[r2SCAN on r2SCAN+rVV10 geometries] bare Co(0001), surface Co atom (bonded to 9 Co, and to 2 C of the adsorbate; 0.1 Å above the adsorbate-free surface's top heavy atom; one of 2 alike) beside reacted MgCp2 (split into C5H5Mg (on Co) and C5H5 (on Co)), coverage 1.19 per nm² (remark: other products may be lower): Bader charge of Co (ground state) = 0.10 e, Bader charge of Co (with the core hole, counting its charge) = -0.01 e, local spin moment of Co (ground state) = 1.65 μB, local spin moment of Co (with the core hole) = 0.40 μB
[r2SCAN on r2SCAN+rVV10 geometries] bare C54-phase TiSi2(001), Co atom (bonded to 7 C, and to Si and Ti of the surface) of intact adsorbed CoCp(CO)2, at a coverage of 0.64/nm² (remark: the thin slab distorts; the surface is metastable, as it has a lower form; at best metastable, as a reacted form is lower; a bond of the surface opens): Bader charge of Co (ground state) = 0.47 e, Bader charge of Co (with the core hole, counting its charge) = 0.35 e, adsorbate's gain of Bader electrons with the core hole (which overstates the charge transfer) = 0.95
[r2SCAN on r2SCAN+rVV10 geometries] clean Si-Co-Si trilayer-terminated CoSi2(111), surface Co atom (bonded to 7 Si, and to I of the adsorbate; 0.5 Å below the adsorbate-free surface's top heavy atom; one of 2 alike) beside reacted SiH2I2 (split into SiH2 (on Co and Si) and 2 × I (on Co and Si)), at a coverage of 0.91/nm² (remark: other products may be lower): Bader charge of Co (ground state) = -0.92 e, Bader charge of Co (with the core hole, counting its charge) = -0.65 e
[r2SCAN] NbN (P-6m2), Co migration by the vacancy mechanism, on N's site, paired with a vacancy of N: Bader charge of Co (at the transition state) = -0.97 e, magnetic moment of Co (at the transition state) = 0.0 μB, relaxation volume (at the transition state) = 10.6 Å³, shortest Co-Nb distance (at the transition state) = 2.25 Å